DFT results

Crystal, Space group, System, Method, Remark, Result
CuZnO2, P3m1, "F substituting for O (site 2 of 6), 1 in 18", DFT-LDA, doubtful: it includes the strain energy of another functional's geometry, energy of substitution -1.13 eV
GaNbS2Se2, Pm, "sheet, 1 layer", HSE06 hybrid DFT, doubtful, workfunction 5.56 eV